DFT results

Crystal, System, Theory, Length of the new C-Ge bond in the product (shorter of two) [Å], Length of the new C-Ge bond in the product (longer of two) [Å]
clean Ge(001)-2×1, "reaction C2H4(g) → C2H4* (addition to dangling bonds; one C atom bonds to each site) at neighbouring atoms of two dimers in one row (bare Ge and bare Ge), 2.56 nm² cell", r2SCAN+rVV10, 2.04, 2.04
clean Si(001)-2×1, "reaction C2H4(g) → C2H4* (addition to dangling bonds; one C atom bonds to each site) at the two atoms of one dimer (bare Ge and bare Ge), 2.36 nm² cell", r2SCAN+rVV10, 2.02, 2.03